DFT results

[EAM (force field)] CuCo6Ti5 in Immm, orthorhombic, under uniaxial strain of +3% in the [001] direction, other dimensions fixed (remark: doubtful: it relaxed to a cell whose proportions differ from the given one's by over 8%): strain energy Es = 7.196 meV atom⁻¹, applied uniaxial stress (σ > 0 for tension) = 5.451 GPa
[EAM (force field)] tetra-auricupride (CuAu), under uniaxial strain of +1.6% in the [110] direction (remark: doubtful: it relaxed to a cell whose proportions differ from the given one's by over 8%): strain energy Es = 0.886 meV atom⁻¹, applied uniaxial stress (σ > 0 for tension) = 1.253 GPa
[PBEsol] Zn3MgO4 in Pm, monoclinic, under uniaxial strain of +0.75% in the [001] direction: strain energy Es = 0.217 meV atom⁻¹, applied uniaxial stress (σ > 0 for tension) = 0.875 GPa
[r2SCAN] SnMg2S4 in I-42m, tetragonal, biaxial ε∥ = +3.6%, (100) plane: strain energy Es = 7.385 meV atom⁻¹, average in-plane stress (σxx + σyy)/2 (tensile > 0) = 1.272 GPa